The (11-20) surface of CaGa2As2 (space group R-3m) (8.1 Å film) was studied in HSE06, where its ionization potential equals 3.93 eV.

Within PBE, a 2D sheet of Sn₃SeS₂O₃ (remark: doubtful) is found to have an ionization potential of 6.66 eV.

A (110)-oriented slab of BN (ca. 8 Å thick) was studied in PBE, where its ionization potential equals 6.58 eV.

Within HSE06@PBE, a (110)-oriented surface of SnGeSeTe (space group P4mm, no. 99) (8.9 Å thick) (remark: doubtful: the step to a band edge, which was taken from another method's bands, may not hold here) is found to have an ionization potential of 4.59 eV.

A (11-20)-oriented surface of SbPbAsO₆ (space group P312, no. 149) (10.4 Å thick) was studied in PBE, where its ionization potential equals 7.20 eV.

A 2D sheet of MoSeTe (space group P6₃mc, no. 186) (2-layer slab) was studied in optB88-vdW (remark: doubtful), where its ionization potential equals 4.41 eV.

Within PBEsol, the (100) surface of matlockite-type BaFCl (space group P4/nmm) (10.9 Å film) is found to have an ionization potential of 6.08 eV.

Within WC, a (11-20)-oriented surface of ordered Sc₀.₅Al₀.₅N (space group P3m1, no. 156) (6.7 Å thick) is found to have an ionization potential of 4.23 eV.

A (11-20)-oriented surface of CdZnSSe (space group R3m, no. 160) (8.1 Å thick) was studied in PBE+D3(BJ), where its ionization potential equals 5.89 eV.

Within HSE06, a (110)-oriented surface of zinc blende Si₀.₅Ge₀.₅ (film thickness: 7.9 Å, termination: H) is found to have an ionization potential of 5.02 eV.

Within LDA, a (10-10)-oriented surface of wurtzite GaSb (14.9 Å thick) is found to have an ionization potential of 4.56 eV. In the lab, GaSb (F-43m) shows an ionisation energy of 4.76 eV.

The (110) surface of Si (space group Ia-3) (7.1 Å film, hydrogen-capped) was studied in LDA, where its ionization potential equals 4.83 eV.

Within HSE06, Cd substituting for In in a sheet of InGaSe2 (1 in 9) (remark: doubtful) is found to have an ionization potential of 6.22 eV.

A (11-20)-oriented surface of In₂Al₃AsSb₄ (space group R3m, no. 160) (8.9 Å thick) was studied in PBE, where its ionization potential equals 4.83 eV.

Within r2SCAN, a (110)-oriented surface of ordered Ge₀.₅Si₀.₅O₂ (space group C222₁, no. 20) (5.0 Å thick) is found to have an ionization potential of 8.79 eV.

A (010)-oriented surface of Ga₂AlAs₃ (space group Imm2, no. 44) (12.2 Å thick) was studied in PBE0@PBE, where its ionization potential equals 5.83 eV.

Within HSE06, a 2D sheet of 1T-HfSe₂ (2-layer slab) is found to have an ionization potential of 5.95 eV.

A 2D sheet of 2H-WSSe (3-layer slab) was studied in r²SCAN+D3(BJ) (remark: doubtful), where its ionization potential equals 5.83 eV.

The (10-10) surface of MgZn5O6 (space group P31m) (14.6 Å film) was studied in PBEsol, where its ionization potential equals 6.27 eV.

Within PBEsol, the (010) surface of TiSiO4 (space group Cmmm) (6.3 Å film) is found to have an ionization potential of 7.79 eV.

Within PBE, a (001)-oriented surface of galena (PbS) (space group Fm-3m, no. 225) (14.7 Å thick) is found to have an ionization potential of 4.39 eV. Experiment gives PbS (Fm-3m) an ionisation energy of 5 eV (photoemission threshold).

Within LDA, a 2D sheet of SnPtS₂Se₂ (space group C2/m, no. 12) (2-layer slab) is found to have an ionization potential of 5.92 eV.

Within PBEsol, a (100)-oriented surface of Sc₂InN₃ (space group C2/m, no. 12) (9.6 Å thick) is found to have an ionization potential of 4.12 eV.

Within PBEsol, a (100)-oriented surface of Sr₂ZrTiO₆ (space group I4/m, no. 87) (8.4 Å thick) is found to have an ionization potential of 6.09 eV.